Computed values

According to transition-state theory on rev-vdW-DF2//r2SCAN+rVV10, the reaction [C4H12NSi]* + RuCpEt(CO)2 → [C4H12NSi]Ru(C5H5)Et(CO)* + CO (RuCpEt(CO)2 = dicarbonyl(cyclopentadienyl)(ethyl)ruthenium) at a full inhibitor layer of bis(dimethylamino)dimethylsilane (bound by SiMe2(NMe2)2 + H* → SiC4H12N* + C2H7N; 2.1 per nm²), less one molecule per cell, on a-SiO2 with an OH site density of 4.1 sites/nm² (1.45 nm² surface unit cell, gas-phase pressure of 10 Pa) (remark: not checked against measurements; an unconfirmed saddle; one patch of a glass that a learned potential made; the reference layer relaxed to a lower form; the slab has a lower form; with estimated vibrations) has a log10 of the net rate per site in s⁻¹ at 150 °C, ignoring competing reactions of -24.2, a log10 of the net rate per site in s⁻¹ at 250 °C, ignoring competing reactions of -19.8 and a log10 of the net rate per site in s⁻¹ at 350 °C, ignoring competing reactions of -16.8.
At the transition-state theory on rev-vdW-DF2//r2SCAN+rVV10 level, the reaction SiMe2(nOct)(NMe2) → SiMe2(nOct)* + NMe2* (SiMe2(nOct)(NMe2) = (dimethylamino)dimethyl(octyl)silane) on a-HfO2 with an OH site density of 6.7 sites/nm² (2.39 nm² surface unit cell, gas-phase pressure of 10 Pa) (remark: this method missed its lab check on sticking probabilities; includes a rearrangement of the surface; one patch of a glass that a learned potential made; other bonds change too; the product can fall back, so it assumes a further step that takes 1 s; with estimated vibrations) shows a log10 of the net rate per site in s⁻¹ at 150 °C, ignoring competing reactions of -14.1, a log10 of the net rate per site in s⁻¹ at 250 °C, ignoring competing reactions of -13.8, a log10 of the net rate per site in s⁻¹ at 350 °C, ignoring competing reactions of -14.7 and a log10 of the net rate per site in s⁻¹ at 450 °C, ignoring competing reactions of -15.3.
At the transition-state theory on rev-vdW-DF2//r2SCAN+rVV10 level, the reaction HfCp(OMe)3 → Hf(C5H5)(OMe)2* + OMe* (HfCp(OMe)3 = (cyclopentadienyl)trimethoxohafnium) at a full inhibitor layer of aniline (bound by aniline → C6H6N* + ½ H2; 2.7 per nm²) on bare W(110) (1.48 nm² cell, gas at 10 Pa) (remark: not checked against measurements; from a constrained structure, not a true saddle; the final products' energy is unknown; with estimated vibrations) shows a log10 of the net rate per site in s⁻¹ at 150 °C, ignoring competing reactions of -34.5, a log10 of the net rate per site in s⁻¹ at 250 °C, ignoring competing reactions of -29.1 and a log10 of the net rate per site in s⁻¹ at 350 °C, ignoring competing reactions of -25.4.
At the transition-state theory on r2SCAN+rVV10 level, the reaction Mo(cht)(CO)3 → C10H7MoO3* + H* (by C-H scission, on the surface's metal atoms; Mo(cht)(CO)3 = tricarbonyl(cycloheptatriene)molybdenum) at a full inhibitor layer of pyridine (bound by pyridine → C5H4N* + ½ H2; 4.5 per nm²) on clean TiN(100) (1.78 nm² surface unit cell, gas-phase pressure of 10 Pa) (remark: not checked against measurements; a higher saddle may lie on the way; its electronic state is in doubt; other bonds change too; with estimated vibrations) shows a log10 of the net rate per site in s⁻¹ at 150 °C, ignoring competing reactions of -32.5, a log10 of the net rate per site in s⁻¹ at 250 °C, ignoring competing reactions of -26.9 and a log10 of the net rate per site in s⁻¹ at 350 °C, ignoring competing reactions of -23.1.
At the transition-state theory on rev-vdW-DF2//r2SCAN+rVV10 level, the reaction [C8H17S]* + RuO4 → [C8H17S]ORuO3* at a full inhibitor layer of 1-octanethiol (bound by OctSH → C8H17S* + ½ H2; 5.7 per nm²) on clean (0001) surface of ruthenium (1.57 nm² surface unit cell, gas-phase pressure of 10 Pa) (remark: not checked against measurements; from a constrained structure, not a true saddle; other bonds change too; the adsorbed precursor is ionized, so this holds only at about one per cell; the top may be a constrained point on the way into the layer; with estimated vibrations) shows a log10 of the net rate per site in s⁻¹ at 150 °C, ignoring competing reactions of -8.5, a log10 of the net rate per site in s⁻¹ at 250 °C, ignoring competing reactions of -6.8 and a log10 of the net rate per site in s⁻¹ at 350 °C, ignoring competing reactions of -5.6.
At the transition-state theory on optB88-vdW//r2SCAN+rVV10 level, the reaction Ru(EtCp)2 → C14H17Ru* + H* (by C-H scission, on the surface's metal atoms; Ru(EtCp)2 = bis(ethylcyclopentadienyl)ruthenium) at a full inhibitor layer of (dimethylamino)trimethylsilane (bound by SiMe3(NMe2) → SiC3H9* + C2H6N*; 1.1 per nm²), less one molecule per cell, on Mo(110), with half a layer of O in threefold hollows (2×1) (1.82 nm² cell, gas at 10 Pa) (remark: not checked against measurements; assumes that the H is carried off; with estimated vibrations) shows a log10 of the net rate per site in s⁻¹ at 150 °C, ignoring competing reactions of 3.3, a log10 of the net rate per site in s⁻¹ at 250 °C, ignoring competing reactions of 2.8 and a log10 of the net rate per site in s⁻¹ at 350 °C, ignoring competing reactions of 2.2.
According to transition-state theory on r2SCAN+rVV10, the reaction Ru(EtCp)2 → Ru(EtCp)* + EtCp* (Ru(EtCp)2 = bis(ethylcyclopentadienyl)ruthenium) at a full inhibitor layer of (dimethylamino)dimethyl(octyl)silane (bound by SiMe2(nOct)(NMe2) → SiC12H28N* + ½ H2; 1.3 per nm²) on clean (111) surface of copper (1.48 nm² surface unit cell, gas-phase pressure of 10 Pa) (remark: not checked against measurements; a surface atom is drawn up, over an unknown barrier; from a constrained structure, not a true saddle; the final products' energy is unknown; with estimated vibrations) has a log10 of the net rate per site in s⁻¹ at 150 °C, ignoring competing reactions of -36.3, a log10 of the net rate per site in s⁻¹ at 250 °C, ignoring competing reactions of -29.5 and a log10 of the net rate per site in s⁻¹ at 350 °C, ignoring competing reactions of -24.8.
At the transition-state theory on HSE06-D3(BJ)//r2SCAN+rVV10 level, the reaction Ru(cymene)(chd·H)* + H2 → RuH(cymene)* + chd·H2 on β-Si3N4(0001) with 6.0 OH and 6.0 NH per nm², carrying the product of O-H* + Ru(cymene)(chd) → O-Ru(cymene)(chd·H)* (1.50 nm² surface unit cell, gas-phase pressure of 10 Pa) (remark: not checked against measurements; a lower path may exist; the saddle may be that of another motion; the slab has a lower form) shows a log10 of the net rate per site in s⁻¹ at 150 °C, ignoring competing reactions of -1.0, a log10 of the net rate per site in s⁻¹ at 250 °C, ignoring competing reactions of 0.2, a log10 of the net rate per site in s⁻¹ at 350 °C, ignoring competing reactions of 1.0 and a log10 of the net rate per site in s⁻¹ at 450 °C, ignoring competing reactions of 1.5.